Calculated properties

Within SevenNet-l3i5 (machine-learned potential), BaPbMgO₂Br₂ (No. 8) is found to have a shear modulus (Hill average) of 14.90 GPa, a Young's modulus (Hill average) of 38.14 GPa, a Poisson's ratio (Hill average) of 0.280, a longitudinal speed of sound in a polycrystal of 3.006 km/s, a transverse speed of sound in a polycrystal of 1.662 km/s and an elastic Debye temperature of 189.4 K.
Within PBEsol, intermetallic RhCu₂In (No. 65) is found to have a density of states within about 0.4 eV of the Fermi level of 0.295 states/eV per atom.
Within optB88-vdW, intermetallic Rh₄NiPtAl₆ (No. 139) is found to have a volume of 14 Å³/atom.
ZrTi2CuCd2 (I4/mmm) was studied in r2SCAN, where its net moment equals 0.5 μB/atom.